Calculated properties

FeUSi2 [P21/m], species: ice, start: crystal | GGA-PBE | first-step gravimetric water uptake from ice, relative to the starting solid: 1.0 %